- Zr4Co2In3Sn2 (P2/m): r2SCAN calculated density 7.88 g/cc, formation energy ΔEcp relative to the most competing phases 55 meV atom⁻¹, E_coh 4.58 eV per atom, DOS at EF 0.45 per eV per atom
- RbW2O6 (R3m): r2SCAN calculated density 6.65 g/cc, formation energy ΔEcp relative to the most competing phases 42 meV atom⁻¹, E_coh 6.06 eV per atom
- Li4Bi2O5 (P-1): r2SCAN calculated density 6.15 g/cc, formation energy ΔEcp relative to the most competing phases 29 meV atom⁻¹, E_coh 3.97 eV per atom
- rhombohedral InZnFe6N2 (R-3m): r2SCAN calculated density 7.76 g/cc, formation energy ΔEcp relative to the most competing phases 65 meV atom⁻¹, E_coh 4.16 eV per atom, DOS at EF 0.68 per eV per atom
- monoclinic SnIn2Na3 (P21/m): r2SCAN calculated density 4.39 g/cc, formation energy ΔEcp relative to the most competing phases 24 meV atom⁻¹, E_coh 2.12 eV per atom, DOS at EF 0.28 per eV per atom
- monoclinic ZnAuNa2 (C2/m): r2SCAN calculated density 5.68 g/cc, formation energy ΔEcp relative to the most competing phases 29 meV atom⁻¹, E_coh 1.99 eV per atom, DOS at EF 0.32 per eV per atom
- hexagonal Sn2InNi3 (P6/mmm): PBEsol calculated density 8.71 g/cc, formation energy ΔEcp relative to the most competing phases -6 meV atom⁻¹, DOS at EF 0.34 per eV per atom
- trigonal barium zincate (P3121): r2SCAN calculated density 5.80 g/cc, formation energy ΔEcp relative to the most competing phases -11 meV atom⁻¹, E_coh 4.56 eV per atom